Calculated properties

BrI$_{2}$Rb$_{3}$ [P$\bar{3}$m1, No. 164] by r2SCAN shifted to the HSE06 gap + spin-orbit coupling -> refractive index at 589 nm (E ⊥ c) 1.70, refractive index at 589 nm for light polarized along c 1.71
Br$_{6}$CeIn$_{2}$Na [R3, No. 146] by r2SCAN+U shifted to the HSE06 gap -> refractive index at 589 nm (E ⊥ c) 1.86, refractive index at 589 nm for light polarized along c 1.84
AlBaBiSe$_{4}$ [P2$_{1}$/m, No. 11] by r2SCAN+rVV10 shifted to the HSE06 gap -> refractive index at 589 nm for light polarized along b 3.18, index of refraction for 589 nm light polarized perpendicular to the bc-plane 3.19, refractive index at 589 nm for light polarized along c 3.24
C$_{2}$H$_{6}$Cl$_{3}$O$_{2}$Ta [P$\bar{1}$, No. 2] by r2SCAN+rVV10 shifted to the HSE06 gap -> refractive index at 589 nm in a direction 23° from the b axis 1.79, refractive index n for 589 nm light polarised at 10° to the c axis 1.86, refractive index at 589 nm for light polarized at 15° to a 1.93
AgBr$_{8}$H$_{2}$Pu [P$\bar{1}$, No. 2] by r2SCAN+rVV10 shifted to the HSE06 gap -> refractive index at 589 nm in a direction 3° from the b axis 1.66, refractive index at 589 nm for light polarized at 36° to a 1.97, refractive index n for 589 nm light polarised at 35° to the c axis 2.32
C$_{15}$H$_{15}$NO$_{5}$ [P$\bar{1}$, No. 2] by r2SCAN+rVV10 shifted to the HSE06 gap -> index of refraction for 589 nm light polarized perpendicular to the bc-plane 1.57, refractive index at 589 nm in a direction 40° from the b axis 1.81, refractive index n for 589 nm light polarised at 17° to the c axis 2.09
C$_{20}$H$_{15}$ClN$_{2}$O [P$\bar{1}$, No. 2] by r2SCAN+rVV10 shifted to the HSE06 gap -> refractive index n for 589 nm light polarised at 44° to the c axis 1.68, refractive index at 589 nm for light polarized at 17° to a 2.28, refractive index at 589 nm in a direction 34° from the b axis 2.30
F$_{8}$NaRe [P4/nmm, No. 129] by r2SCAN shifted to the HSE06 gap -> refractive index at 589 nm (E ⊥ c) 1.78, refractive index at 589 nm for light polarized along c 1.72
AgRbS [Cmcm, No. 63] by r2SCAN+rVV10 shifted to the HSE06 gap -> index of refraction along a at a wavelength of 589 nm 2.01, refractive index at 589 nm for light polarized along b 2.25, refractive index at 589 nm for light polarized along c 2.28
NbP$_{2}$S$_{8}$ [Cmce, No. 64] by r2SCAN+rVV10 shifted to the HSE06 gap -> index of refraction along a at a wavelength of 589 nm 2.64, refractive index at 589 nm for light polarized along b 2.45, refractive index at 589 nm for light polarized along c 2.31
Tl2IBr [P4/mmm] by r2SCAN+rVV10 shifted to the HSE06 gap -> refractive index at 589 nm (E ⊥ c) 2.47, refractive index at 589 nm for light polarized along c 2.46; vs experiment: Tl2IBr (phase not stated): refractive index 2.567 (at 589 nm)
CsGeKS$_{2}$Se [C2/m, No. 12] by r2SCAN+rVV10 shifted to the HSE06 gap -> refractive index at 589 nm for light polarized along b 1.97, n(589 nm) nearly ⊥ bc 2.10, refractive index n for 589 nm light polarised at 10° to the c axis 2.16
K$_{3}$O$_{3}$SeV [R3c, No. 161] by r2SCAN shifted to the HSE06 gap -> refractive index at 589 nm (E ⊥ c) 1.83, refractive index at 589 nm for light polarized along c 1.95
RuSbAs [P21/c] by r2SCAN shifted to the HSE06 gap -> refractive index at 589 nm for light polarized at 5° to a 4.28, refractive index at 589 nm for light polarized along b 4.60, n (λ = 589 nm, E nearly ⊥ ab) 4.93
Br$_{4}$CdMg [R$\bar{3}$m, No. 166] by r2SCAN+rVV10 shifted to the HSE06 gap -> refractive index at 589 nm (E ⊥ c) 1.97, refractive index at 589 nm for light polarized along c 1.94
BCrF$_{6}$In [P1, No. 1] by r2SCAN+U shifted to the HSE06 gap -> refractive index at 589 nm in a direction 40° from the b axis 1.53, refractive index at 589 nm for light polarized at 41° to a 1.57, refractive index n for 589 nm light polarised at 34° to the c axis 1.67
Nd(NO3)3·6H2O [P-1] by r2SCAN+rVV10 shifted to the HSE06 gap -> refractive index at 589 nm in a direction 36° from the b axis 1.54, refractive index n for 589 nm light polarised at 7° to the c axis 1.57, refractive index at 589 nm for light polarized at 54° to a 1.66
AcB$_{4}$Ga$_{3}$O$_{12}$ [R32, No. 155] by r2SCAN shifted to the HSE06 gap -> refractive index at 589 nm (E ⊥ c) 1.82, refractive index at 589 nm for light polarized along c 1.76
BaClF$_{6}$P [R3m, No. 160] by r2SCAN shifted to the HSE06 gap -> refractive index at 589 nm (E ⊥ c) 1.49, refractive index at 589 nm for light polarized along c 1.45
Br$_{2}$C$_{3}$O$_{3}$Ru [C2/m, No. 12] by r2SCAN+rVV10 shifted to the HSE06 gap -> refractive index n for 589 nm light polarised at 38° to the c axis 1.99, refractive index at 589 nm for light polarized along b 1.99, refractive index at 589 nm for light polarized at 20° to a 2.10
Ag$_{2}$K$_{2}$Se$_{4}$Sn [P2/c, No. 13] by r2SCAN+rVV10 shifted to the HSE06 gap -> refractive index at 589 nm for light polarized along b 2.59, refractive index at 589 nm for light polarized along c 2.77, index of refraction for 589 nm light polarized perpendicular to the bc-plane 2.92
Cs$_{3}$F$_{6}$Mn [I4/mmm, No. 139] by r2SCAN+U shifted to the HSE06 gap -> refractive index at 589 nm (E ⊥ c) 1.54, refractive index at 589 nm for light polarized along c 1.49
Cs$_{2}$GeSe$_{3}$ [C2/m, No. 12] by r2SCAN+rVV10 shifted to the HSE06 gap -> refractive index at 589 nm for light polarized along b 2.08, refractive index at 589 nm for light polarized at 14° to a 2.22, refractive index n for 589 nm light polarised at 48° to the c axis 2.26
Ba$_{2}$Cl$_{2}$MgS$_{2}$ [I4/mmm, No. 139] by r2SCAN+rVV10 shifted to the HSE06 gap -> refractive index at 589 nm (E ⊥ c) 2.03, refractive index at 589 nm for light polarized along c 2.04